Computed values

ordered WSe0.5Te1.5 (P2_1/m, monoclinic), 2D sheet, 2 layers by HSE06 hybrid DFT => EA 3.4 eV
hafnium titanium selenide (Hf2TiSe6) (P-31m, trigonal), 2D sheet, 4 layers by r²SCAN+D3(BJ) => EA 5.3 eV
LiO2 (Pbca), (001) surface, 11.0 Å film by DFT (PBEsol) => EA 4.5 eV
(11-20)-oriented Al4 N3 P1 surface (P3m1, trigonal), 4.9 Å film by optB88-vdW => EA 3.8 eV
cobalt(II) fluorosulfate (P-3, trigonal), 2D sheet, 2 layers by SOGGA => EA 5.5 eV
potassium tetrafluoromanganate(III) (P2_1/c, monoclinic), (010) surface, 11.5 Å film by r2SCAN meta-GGA => EA 4.1 eV
InAlS3 (Cmc21), sheet, 3 layers by HSE06+D3 => EA 4.3 eV
strontium cadmium antimonide (Sr2CdSb2) (Cmc2_1, orthorhombic), (100) surface, 9.5 Å film by r2SCAN meta-GGA => EA 3.0 eV